compound, case, method, remark, "log10 of the reactive uptake coefficient at 300 °C, excluding site blocking by the layer"
MoH2Cp2* → MoH2(Cp)* + (Cp)* on Mo(110) at an O precoverage of 6.8 nm⁻², simulation cell of 1.75 nm² in the surface plane, harmonic transition-state theory on RPBE//rev-vdW-DF2, "may be too fast, as any rise to the separated fragments isn't counted", 0.0
RhF6* dissociation to RhF5* + F* on CO/Rh(111) with 7.9 CO species/nm², simulation cell of 1.01 nm² in the surface plane, harmonic transition-state theory on RPBE//rev-vdW-DF2, "any barrier to entering the layer is left out; may be too fast, as any rise to the separated fragments isn't counted", 0.0
CH3CH(CH3)OH* dissociation to CH3CH(CH3)O* + H* on CH3/Ru(0001) with 5.9 CH3 species/nm², simulation cell of 1.02 nm² in the surface plane, harmonic transition-state theory on r2SCAN+rVV10//rev-vdW-DF2, "the same calculation in rev-vdW-DF2 missed its lab check on clean surfaces' barriers; any barrier to entering the layer is left out; may be too fast, as any rise to the separated fragments isn't counted", -1.8
reaction Ir(C2H4)2(Cp)* → Ir(cyclo[CCHCHCHCH])(C2H4)2* + H* on Ir(211) precovered with 1.6 (Cp) per nm², simulation cell of 1.82 nm² in the surface plane, harmonic transition-state theory on r2SCAN+rVV10//rev-vdW-DF2, "the same calculation in rev-vdW-DF2 missed its lab check on clean surfaces' barriers; may be too fast, as any rise to the separated fragments isn't counted", 0.0